Simulation summary

The reaction HfCl4 → HfCl3* + Cl* at a full inhibitor layer of dichlorodimethylsilane (bound by SiMe2Cl2 + H* → SiC2H6Cl* + HCl; 3.3 per nm²) on amorphous HfO2 with 6.7 OH per 100 Å² of surface (lateral cell area: 1.19 nm²) was studied in r²SCAN+rVV10 (remark: an unconfirmed saddle; one patch of a glass that a learned potential made), where its reacting Hf-O distance at the transition state (shorter of two) equals 2.18 Å, its reacting Hf-O distance at the transition state (longer of two) equals 2.91 Å, its reacting Cl-Hf distance at the transition state (shorter of two) equals 2.43 Å and its reacting Cl-Hf distance at the transition state (longer of two) equals 3.27 Å.